DFT results

- Ga6Cu6Y [C2/m], Hg dopant on a Ga site (site 3 of 3), site fraction 1/12: r2SCAN+SOC (remark: doubtful: it includes the strain energy of another functional's geometry) substitution energy 0.7 eV
- Ti5MgN6 [C2/m], Bi dopant on a Ti site (site 1 of 3), site fraction 1/15: BEEF-vdW (remark: doubtful: it includes the strain energy of another functional's geometry) substitution energy 8.6 eV
- Zn4Cu3Ti [P4/mmm], Pd dopant on a Cu site (site 3 of 3), site fraction 1/12: optB86b-vdW (remark: doubtful: it includes the strain energy of another functional's geometry) substitution energy -0.6 eV
- KBrF4 [I4/mcm], Ba substituting for K, 1 in 4: HSE substitution energy -2.3 eV
- InSc3N4 [Pmmn], Mn dopant on a Sc site (site 2 of 3), site fraction 1/12: r²SCAN substitution energy 3.8 eV
- Tl3AgTe2 [P21/c], Cd dopant on a Tl site (12-fold site), site fraction 1/12: r²SCAN substitution energy 0.8 eV
- Ga7P3As4 [R3], Bi dopant on an As site (site 2 of 2), site fraction 1/8: GGA-PBEsol substitution energy 1.2 eV
- Zn3AuPt2Y3 [P31m], Mn dopant on a Pt site, site fraction 1/6: MACE-MPA-0 (machine-learned potential) substitution energy 3.1 eV
- TaCa6O8 [I4/mmm], F dopant on an O site (6-fold site), site fraction 1/16: SevenNet-0 (machine-learned potential) substitution energy 1.3 eV
- Sn4AgPt2 [R-3m], Ga dopant on a Sn site (4-fold site), site fraction 1/16: HSE substitution energy -0.3 eV
- TiSn3S8 [P-3m1], Se substituting for S (site 3 of 4), 1 in 24: rev-vdW-DF2 substitution energy 0.3 eV
- AgYMg2 [Cmcm], Hf dopant on an Y site, site fraction 1/8: r²SCAN substitution energy 1.6 eV
- Ir3RuCa2Si4 [P-4m2], Sr dopant on a Ca site, site fraction 1/8: r²SCAN substitution energy 0.4 eV
- Cu4AuLa [F-43m], Pt dopant on an Au site, site fraction 1/4: HSE substitution energy -0.4 eV
- Cu2MgO3 [Pmmn], Ta dopant on a Mg site, site fraction 1/8: r²SCAN substitution energy -0.9 eV
- HfPt3S8 [C2/m], Al substituting for Pt (site 2 of 2), 1 in 9: rVV10 substitution energy -1.5 eV